When a (010) film of ScAlO3 (about 8 Å thick (on the ordered crystal's own axes), with In for the outermost Sc) is calculated with HSE06, the VBM depth below vacuum is 6.5 eV. When a neutral Sr vacancy (V_Sr) (9-fold site) in tetragonal Sr2As (strontium arsenide) (I4/mmm) (supercell of 30 atoms) is calculated with r2SCAN+D3(BJ) (remark: doubtful: the moment doesn't fit the electron count, so bands are partly filled on this k-mesh), the net μ_spin per cell is 1.111 μ_B and the highest spin magnetic moment among all atomic sites is 0.047 μ_B. We ran PET-MAD-S 1.6+D3(BJ) (machine-learned potential) on the (1 1 0) surface of monoclinic SrAuBiSe3 (strontium gold bismuth selenide) (P21/m) (slab thickness = 10.8 Å) and found that its surface energy γ is 0.8 J m⁻². We ran LDA on the (1 0 0) surface of orthorhombic Rb2NiSb2 (rubidium nickel antimonide) (Cmcm) (slab thickness = 7.3 Å) (remark: doubtful: it includes the strain energy of another functional's geometry) and found that its surface energy γ is 0.2 J m⁻². We ran HSE06 on a neutral In-on-Sn antisite (In_Sn) in rhombohedral SrIn2SnO6 (strontium indium tin oxide) (R3) (40-atom cell, μ_i = μ_i(pure element)) (remark: doubtful: it includes the strain energy of another functional's geometry) and found that its E_f is 2.8 eV. We ran r²SCAN on a two-dimensional structure of monoclinic MoSn4S10 (molybdenum tin sulfide) (C2/m) (layer count 2) and found that its density of states within about 0.2 eV of the Fermi energy is 0.146 states/eV per atom, its spin polarisation of the electronic states near the Fermi level is 98.28 % and its highest spin magnetic moment among all atomic sites is 1.394 μ_B. When monoclinic Sr2Ni2As2N (C2/m) is calculated with PET-OMat-S (machine-learned potential), the B_0 is 60 GPa. We ran HSE06 on the (11-20) surface of hexagonal SrGaSi (strontium gallium silicide) (P-6m2) (slab thickness = 10.4 Å) (remark: doubtful: it includes the strain energy of another functional's geometry) and found that its surface energy γ is 0.9 J m⁻². We ran r2SCAN+D3(BJ)-ATM+SOC on monoclinic Sr2Ga2Ge (strontium gallium germanide) (C2/m) and found that its density of states within about 0.4 eV of the Fermi energy is 0.345 states/eV per atom. When substitutional H on the O site (H_O) (site 5 of 5) in orthorhombic BaTiO3 (barium titanium oxide) (C2221) (1/18 substitution) is calculated with r2SCAN+D3(BJ)-ATM, the net μ_spin per cell is 0.920 μ_B and the highest spin magnetic moment among all atomic sites is 0.299 μ_B. We ran BEEF-vdW on the (010) surface of CuIn3 (P21/m) (3.9 Å film) and found that its WF is 4.3 eV. We ran HSE06 on orthorhombic intermetallic BaPd2Ga (Pmmn) and found that its density of states within about 0.4 eV of the Fermi energy is 0.322 states/eV per atom. When the (1 1 0) surface of tetragonal intermetallic MgNi2Ga (P4/mmm) (slab thickness = 4.1 Å) is calculated with MS-PBEl (remark: doubtful), the density of states within about 0.2 eV of the Fermi energy is 0.785 states/eV per atom. When the (0 1 0) surface of monoclinic In2Ga2P3As (Cm) (slab thickness = 4.0 Å) is calculated with r²SCAN, the surface energy γ is 0.5 J m⁻². We ran r2SCAN+SOC on monoclinic intermetallic La2Ir2ZnPd (C2/m) and found that its density of states within about 0.4 eV of the Fermi energy is 0.481 states/eV per atom and its E_mix (ref. LaIrPd and LaIrZn, both Imma) is -60.48 meV/atom. We ran r²SCAN on the (1 1 0) surface of cubic intermetallic IrNiCuAl (F-43m) (slab thickness = 8.2 Å) and found that its density of states within about 0.2 eV of the Fermi energy is 0.661 states/eV per atom. When orthorhombic HfTiTe4 (hafnium titanium telluride) (Imma) is calculated with HSE06, the density of states within about 0.4 eV of the Fermi energy is 0.185 states/eV per atom. When tetragonal LaZnRhGe2 (lanthanum zinc rhodium germanide) (I-4m2) is calculated with PET-OMat-S (machine-learned potential), the lowest zone-centre optic mode frequency (negative when imaginary) is 60.85 cm⁻¹. When a neutral C vacancy (V_C) (site 3 of 4) in monoclinic Hf6NbC4N3 (Cm) (supercell of 42 atoms) is calculated with r²SCAN, the average outward breathing displacement of the defect's nearest neighbours is 0.096 Å and the largest atomic shift in the host crystal is 0.100 Å. We ran LDA on substitutional Sr on the Ca site (Sr_Ca) in tetragonal BaCaTe4 (barium calcium telluride) (P4/nbm) (1/8 substitution) (remark: doubtful: it includes the strain energy of another functional's geometry) and found that its energy of substitution is -0.2 eV. When the (1 0 0) surface of tetragonal Ni3Si (nickel silicide) (I4/mmm) (slab thickness = 8.7 Å) is calculated with HSE06, the density of states within about 0.2 eV of the Fermi energy is 0.570 states/eV per atom. We ran SevenNet-l3i5 (machine-learned potential) on Sc3PdSn2 (P4/mmm) and found that its second-order elastic constant C44 is 11.71 GPa, its VRH Poisson's ratio is 0.412, its polycrystalline longitudinal sound velocity is 3.866 km s⁻¹, its transverse sound velocity v_t of the polycrystalline aggregate is 1.498 km s⁻¹ and its Debye characteristic temperature from elastic data is 181.8 K. When substitutional Bi on the Te site (Bi_Te) (site 1 of 6) in trigonal TiMo3S2Te6 (P3m1) (1/24 substitution) is calculated with OFR2, the density of states within about 0.4 eV of the Fermi energy is 0.298 states/eV per atom. We ran LDA on a neutral O vacancy (V_O) (next to 2 Ni and 2 Ti) in orthorhombic NiTi2O5 (nickel titanium oxide) (Cmcm) (48-atom cell, μ_i = μ_i(pure element)) (remark: doubtful: it includes the strain energy of another functional's geometry) and found that its E_f is 4.2 eV.